First-principles data

With scalar-relativistic r2SCAN, we obtain for a free pair of neutral gallium and tin atoms (stationary Sn atom bombarded by Ga at the stated lab energy, classical treatment, repulsive wall only, lowest state found) (remark: not checked against measurements) a cross-section for nuclear stopping at an energy of 159 eV of 330 eV Å², a cross-section for nuclear stopping at an energy of 476 eV of 641 eV Å², a cross-section for nuclear stopping at an energy of 1587 eV of 1180 eV Å² and a cross-section for nuclear stopping at an energy of 4762 eV of 1860 eV Å².

Calculations on a free pair of neutral germanium and tungsten atoms (stationary Ge atom bombarded by W at the stated lab energy, classical treatment, repulsive wall only, lowest state found) with scalar-relativistic r2SCAN (remark: not checked against measurements) yield a cross-section for nuclear stopping at an energy of 353 eV of 657 eV Å², a cross-section for nuclear stopping at an energy of 1059 eV of 1260 eV Å², a cross-section for nuclear stopping at an energy of 3531 eV of 2390 eV Å² and a cross-section for nuclear stopping at an energy of 10594 eV of 4040 eV Å².

With scalar-relativistic r2SCAN, we obtain for a free pair of neutral selenium and gold atoms (stationary Au atom bombarded by Se at the stated lab energy, classical treatment, repulsive wall only, lowest state found) (remark: not checked against measurements) a cross-section for nuclear stopping at an energy of 140 eV of 277 eV Å², a cross-section for nuclear stopping at an energy of 420 eV of 550 eV Å², a cross-section for nuclear stopping at an energy of 1401 eV of 1050 eV Å² and a cross-section for nuclear stopping at an energy of 4203 eV of 1740 eV Å².

With scalar-relativistic r2SCAN, we obtain for a free pair of neutral scandium and indium atoms (stationary Sc atom bombarded by In at the stated lab energy, classical treatment, repulsive wall only, lowest state found) (remark: not checked against measurements) a cross-section for nuclear stopping at an energy of 355 eV of 647 eV Å², a cross-section for nuclear stopping at an energy of 1066 eV of 1150 eV Å², a cross-section for nuclear stopping at an energy of 3554 eV of 2020 eV Å² and a cross-section for nuclear stopping at an energy of 10662 eV of 3080 eV Å².

With scalar-relativistic r2SCAN, we obtain for an isolated pair of neutral Ni and Cd atoms (lowest electronic state found, classical scattering by the repulsive part of the potential, Cd striking Ni at rest, by laboratory energy) (remark: not checked against measurements) a cross-section for nuclear stopping at an energy of 292 eV of 562 eV Å², a cross-section for nuclear stopping at an energy of 875 eV of 1060 eV Å², a cross-section for nuclear stopping at an energy of 2915 eV of 1900 eV Å² and a cross-section for nuclear stopping at an energy of 8746 eV of 3090 eV Å².

Calculations on an isolated pair of neutral Ne and Bi atoms (lowest electronic state found, classical scattering by the repulsive part of the potential, Bi striking Ne at rest, by laboratory energy) with scalar-relativistic r2SCAN (remark: not checked against measurements) yield a cross-section for nuclear stopping at an energy of 1136 eV of 694 eV Å², a cross-section for nuclear stopping at an energy of 3407 eV of 1270 eV Å², a cross-section for nuclear stopping at an energy of 11356 eV of 2140 eV Å² and a cross-section for nuclear stopping at an energy of 34068 eV of 3160 eV Å².

With scalar-relativistic r2SCAN, we obtain for an isolated pair of neutral As and Tl atoms (lowest electronic state found, classical scattering by the repulsive part of the potential, Tl striking As at rest, by laboratory energy) (remark: not checked against measurements) a cross-section for nuclear stopping at an energy of 373 eV of 719 eV Å², a cross-section for nuclear stopping at an energy of 1118 eV of 1410 eV Å², a cross-section for nuclear stopping at an energy of 3728 eV of 2710 eV Å² and a cross-section for nuclear stopping at an energy of 11184 eV of 4460 eV Å².

Calculations on a free pair of neutral calcium and bromine atoms (stationary Br atom bombarded by Ca at the stated lab energy, classical treatment, repulsive wall only, lowest state found) with scalar-relativistic r2SCAN (remark: not checked against measurements) yield a cross-section for nuclear stopping at an energy of 150 eV of 282 eV Å², a cross-section for nuclear stopping at an energy of 450 eV of 492 eV Å², a cross-section for nuclear stopping at an energy of 1502 eV of 791 eV Å² and a cross-section for nuclear stopping at an energy of 4505 eV of 1160 eV Å².

Calculations on a free pair of neutral titanium and tungsten atoms (stationary Ti atom bombarded by W at the stated lab energy, classical treatment, repulsive wall only, lowest state found) with scalar-relativistic r2SCAN (remark: not checked against measurements) yield a cross-section for nuclear stopping at an energy of 484 eV of 618 eV Å², a cross-section for nuclear stopping at an energy of 1452 eV of 1220 eV Å², a cross-section for nuclear stopping at an energy of 4841 eV of 2350 eV Å² and a cross-section for nuclear stopping at an energy of 14522 eV of 3790 eV Å².

With scalar-relativistic r2SCAN, we obtain for a free pair of neutral gallium and niobium atoms (stationary Ga atom bombarded by Nb at the stated lab energy, classical treatment, repulsive wall only, lowest state found) (remark: not checked against measurements) a cross-section for nuclear stopping at an energy of 233 eV of 486 eV Å², a cross-section for nuclear stopping at an energy of 700 eV of 898 eV Å², a cross-section for nuclear stopping at an energy of 2333 eV of 1630 eV Å² and a cross-section for nuclear stopping at an energy of 6998 eV of 2630 eV Å².

Calculations on a free pair of neutral krypton and rhenium atoms (stationary Re atom bombarded by Kr at the stated lab energy, classical treatment, repulsive wall only, lowest state found) with scalar-relativistic r2SCAN (remark: not checked against measurements) yield a cross-section for nuclear stopping at an energy of 145 eV of 313 eV Å², a cross-section for nuclear stopping at an energy of 435 eV of 601 eV Å², a cross-section for nuclear stopping at an energy of 1450 eV of 1130 eV Å² and a cross-section for nuclear stopping at an energy of 4350 eV of 1870 eV Å².

With scalar-relativistic r2SCAN, we obtain for an isolated pair of neutral Li and K atoms (lowest electronic state found, classical scattering by the repulsive part of the potential, Li striking K at rest, by laboratory energy) (remark: not checked against measurements) a cross-section for nuclear stopping at an energy of 118 eV of 52.5 eV Å², a cross-section for nuclear stopping at an energy of 353 eV of 68.7 eV Å², a cross-section for nuclear stopping at an energy of 1178 eV of 85.3 eV Å² and a cross-section for nuclear stopping at an energy of 3533 eV of 83.1 eV Å².

With scalar-relativistic r2SCAN, we obtain for an isolated pair of neutral Na and Bi atoms (lowest electronic state found, classical scattering by the repulsive part of the potential, Bi striking Na at rest, by laboratory energy) (remark: not checked against measurements) a cross-section for nuclear stopping at an energy of 1009 eV of 722 eV Å², a cross-section for nuclear stopping at an energy of 3027 eV of 1310 eV Å², a cross-section for nuclear stopping at an energy of 10090 eV of 2230 eV Å² and a cross-section for nuclear stopping at an energy of 30270 eV of 3310 eV Å².

With scalar-relativistic r2SCAN, we obtain for an isolated pair of neutral Nb and Hg atoms (lowest electronic state found, classical scattering by the repulsive part of the potential, Nb striking Hg at rest, by laboratory energy) (remark: not checked against measurements) a cross-section for nuclear stopping at an energy of 146 eV of 344 eV Å², a cross-section for nuclear stopping at an energy of 439 eV of 665 eV Å², a cross-section for nuclear stopping at an energy of 1463 eV of 1290 eV Å² and a cross-section for nuclear stopping at an energy of 4389 eV of 2150 eV Å².

With scalar-relativistic r2SCAN, we obtain for an isolated pair of neutral Ne and Y atoms (lowest electronic state found, classical scattering by the repulsive part of the potential, Ne striking Y at rest, by laboratory energy) (remark: not checked against measurements) a cross-section for nuclear stopping at an energy of 123 eV of 115 eV Å², a cross-section for nuclear stopping at an energy of 368 eV of 198 eV Å², a cross-section for nuclear stopping at an energy of 1227 eV of 330 eV Å² and a cross-section for nuclear stopping at an energy of 3681 eV of 447 eV Å².

With scalar-relativistic r2SCAN, we obtain for a free pair of neutral germanium and hafnium atoms (stationary Ge atom bombarded by Hf at the stated lab energy, classical treatment, repulsive wall only, lowest state found) (remark: not checked against measurements) a cross-section for nuclear stopping at an energy of 346 eV of 646 eV Å², a cross-section for nuclear stopping at an energy of 1037 eV of 1240 eV Å², a cross-section for nuclear stopping at an energy of 3458 eV of 2340 eV Å² and a cross-section for nuclear stopping at an energy of 10373 eV of 3950 eV Å².

With scalar-relativistic r2SCAN, we obtain for a free pair of neutral titanium and vanadium atoms (stationary Ti atom bombarded by V at the stated lab energy, classical treatment, repulsive wall only, lowest state found) (remark: not checked against measurements) a cross-section for nuclear stopping at an energy of 206 eV of 303 eV Å², a cross-section for nuclear stopping at an energy of 619 eV of 557 eV Å², a cross-section for nuclear stopping at an energy of 2064 eV of 1000 eV Å² and a cross-section for nuclear stopping at an energy of 6193 eV of 1450 eV Å².

Calculations on an isolated pair of neutral Zn and Tc atoms (lowest electronic state found, classical scattering by the repulsive part of the potential, Zn striking Tc at rest, by laboratory energy) with scalar-relativistic r2SCAN (remark: not checked against measurements) yield a cross-section for nuclear stopping at an energy of 167 eV of 330 eV Å², a cross-section for nuclear stopping at an energy of 500 eV of 615 eV Å², a cross-section for nuclear stopping at an energy of 1668 eV of 1130 eV Å² and a cross-section for nuclear stopping at an energy of 5003 eV of 1850 eV Å².

With scalar-relativistic r2SCAN, we obtain for a free pair of neutral silicon and chlorine atoms (stationary Si atom bombarded by Cl at the stated lab energy, classical treatment, repulsive wall only, lowest state found) (remark: not checked against measurements) a cross-section for nuclear stopping at an energy of 226 eV of 353 eV Å², a cross-section for nuclear stopping at an energy of 679 eV of 561 eV Å², a cross-section for nuclear stopping at an energy of 2262 eV of 831 eV Å² and a cross-section for nuclear stopping at an energy of 6787 eV of 1040 eV Å².

With scalar-relativistic r2SCAN, we obtain for a free pair of neutral potassium and hafnium atoms (stationary Hf atom bombarded by K at the stated lab energy, classical treatment, repulsive wall only, lowest state found) (remark: not checked against measurements) a cross-section for nuclear stopping at an energy of 122 eV of 156 eV Å², a cross-section for nuclear stopping at an energy of 366 eV of 283 eV Å², a cross-section for nuclear stopping at an energy of 1219 eV of 504 eV Å² and a cross-section for nuclear stopping at an energy of 3657 eV of 786 eV Å².

With scalar-relativistic r2SCAN, we obtain for a free pair of neutral strontium and tungsten atoms (stationary W atom bombarded by Sr at the stated lab energy, classical treatment, repulsive wall only, lowest state found) (remark: not checked against measurements) a cross-section for nuclear stopping at an energy of 148 eV of 325 eV Å², a cross-section for nuclear stopping at an energy of 443 eV of 629 eV Å², a cross-section for nuclear stopping at an energy of 1477 eV of 1190 eV Å² and a cross-section for nuclear stopping at an energy of 4430 eV of 1980 eV Å².

With scalar-relativistic r2SCAN, we obtain for an isolated pair of neutral Re and Pt atoms (lowest electronic state found, classical scattering by the repulsive part of the potential, Re striking Pt at rest, by laboratory energy) (remark: not checked against measurements) a cross-section for nuclear stopping at an energy of 195 eV of 517 eV Å², a cross-section for nuclear stopping at an energy of 586 eV of 1060 eV Å², a cross-section for nuclear stopping at an energy of 1954 eV of 2160 eV Å² and a cross-section for nuclear stopping at an energy of 5863 eV of 3830 eV Å².

With scalar-relativistic r2SCAN, we obtain for an isolated pair of neutral C and Sc atoms (lowest electronic state found, classical scattering by the repulsive part of the potential, Sc striking C at rest, by laboratory energy) (remark: not checked against measurements) a cross-section for nuclear stopping at an energy of 474 eV of 302 eV Å², a cross-section for nuclear stopping at an energy of 1423 eV of 523 eV Å², a cross-section for nuclear stopping at an energy of 4743 eV of 739 eV Å² and a cross-section for nuclear stopping at an energy of 14229 eV of 871 eV Å².

Calculations on an isolated pair of neutral Be and V atoms (lowest electronic state found, classical scattering by the repulsive part of the potential, Be striking V at rest, by laboratory energy) with scalar-relativistic r2SCAN (remark: not checked against measurements) yield a cross-section for nuclear stopping at an energy of 118 eV of 51.8 eV Å², a cross-section for nuclear stopping at an energy of 353 eV of 80.9 eV Å², a cross-section for nuclear stopping at an energy of 1177 eV of 109 eV Å² and a cross-section for nuclear stopping at an energy of 3531 eV of 124 eV Å².

With scalar-relativistic r2SCAN, we obtain for an isolated pair of neutral Li and Xe atoms (lowest electronic state found, classical scattering by the repulsive part of the potential, Xe striking Li at rest, by laboratory energy) (remark: not checked against measurements) a cross-section for nuclear stopping at an energy of 1992 eV of 479 eV Å², a cross-section for nuclear stopping at an energy of 5975 eV of 722 eV Å², a cross-section for nuclear stopping at an energy of 19918 eV of 992 eV Å² and a cross-section for nuclear stopping at an energy of 59755 eV of 1170 eV Å².

With scalar-relativistic r2SCAN, we obtain for a free pair of neutral chlorine and antimony atoms (stationary Sb atom bombarded by Cl at the stated lab energy, classical treatment, repulsive wall only, lowest state found) (remark: not checked against measurements) a cross-section for nuclear stopping at an energy of 129 eV of 202 eV Å², a cross-section for nuclear stopping at an energy of 387 eV of 358 eV Å², a cross-section for nuclear stopping at an energy of 1291 eV of 616 eV Å² and a cross-section for nuclear stopping at an energy of 3873 eV of 893 eV Å².

With scalar-relativistic r2SCAN, we obtain for a free pair of neutral nickel and mercury atoms (stationary Ni atom bombarded by Hg at the stated lab energy, classical treatment, repulsive wall only, lowest state found) (remark: not checked against measurements) a cross-section for nuclear stopping at an energy of 442 eV of 712 eV Å², a cross-section for nuclear stopping at an energy of 1325 eV of 1360 eV Å², a cross-section for nuclear stopping at an energy of 4418 eV of 2560 eV Å² and a cross-section for nuclear stopping at an energy of 13253 eV of 4300 eV Å².

Calculations on a free pair of neutral tantalum and osmium atoms (stationary Os atom bombarded by Ta at the stated lab energy, classical treatment, repulsive wall only, lowest state found) with scalar-relativistic r2SCAN (remark: not checked against measurements) yield a cross-section for nuclear stopping at an energy of 195 eV of 483 eV Å², a cross-section for nuclear stopping at an energy of 585 eV of 1010 eV Å², a cross-section for nuclear stopping at an energy of 1951 eV of 2080 eV Å² and a cross-section for nuclear stopping at an energy of 5854 eV of 3710 eV Å².

Calculations on a free pair of neutral calcium and silver atoms (stationary Ag atom bombarded by Ca at the stated lab energy, classical treatment, repulsive wall only, lowest state found) with scalar-relativistic r2SCAN (remark: not checked against measurements) yield a cross-section for nuclear stopping at an energy of 137 eV of 220 eV Å², a cross-section for nuclear stopping at an energy of 411 eV of 404 eV Å², a cross-section for nuclear stopping at an energy of 1372 eV of 738 eV Å² and a cross-section for nuclear stopping at an energy of 4115 eV of 1110 eV Å².

With scalar-relativistic r2SCAN, we obtain for a free pair of neutral ruthenium and platinum atoms (stationary Ru atom bombarded by Pt at the stated lab energy, classical treatment, repulsive wall only, lowest state found) (remark: not checked against measurements) a cross-section for nuclear stopping at an energy of 293 eV of 655 eV Å², a cross-section for nuclear stopping at an energy of 879 eV of 1330 eV Å², a cross-section for nuclear stopping at an energy of 2930 eV of 2660 eV Å² and a cross-section for nuclear stopping at an energy of 8791 eV of 4510 eV Å².

With scalar-relativistic r2SCAN, we obtain for a free pair of neutral tin and bismuth atoms (stationary Bi atom bombarded by Sn at the stated lab energy, classical treatment, repulsive wall only, lowest state found) (remark: not checked against measurements) a cross-section for nuclear stopping at an energy of 157 eV of 434 eV Å², a cross-section for nuclear stopping at an energy of 470 eV of 864 eV Å², a cross-section for nuclear stopping at an energy of 1568 eV of 1690 eV Å² and a cross-section for nuclear stopping at an energy of 4704 eV of 2820 eV Å².

With scalar-relativistic r2SCAN, we obtain for a free pair of neutral titanium and nickel atoms (stationary Ni atom bombarded by Ti at the stated lab energy, classical treatment, repulsive wall only, lowest state found) (remark: not checked against measurements) a cross-section for nuclear stopping at an energy of 182 eV of 268 eV Å², a cross-section for nuclear stopping at an energy of 545 eV of 497 eV Å², a cross-section for nuclear stopping at an energy of 1816 eV of 904 eV Å² and a cross-section for nuclear stopping at an energy of 5447 eV of 1400 eV Å².